gallium nitride GaN, Be substitutional on Ga complexed with a Fe substitutional on Ga (Be<sub>Ga</sub>–Fe<sub>Ga</sub>), charge 0, spin 3, about C1 symmetry, nucleus: Ga with 4 N at 1.93 to 1.95 Å, 3.16 Å from the atom with the most spin | PBEsol on HSE06 geometries (remark: a state with opposed spins is lower; not HSE06's ground state; not a gapped ground state in this method) | ⁶⁹Ga quadrupole coupling constant: 11.2 MHz | net spin within the atom's Voronoi cell: 0.012 electrons